First-principles data

Q: What does r²SCAN give for Ru4BeSi3 [I4/mmm]?
A: The shear modulus is 138 GPa and the E is 355 GPa.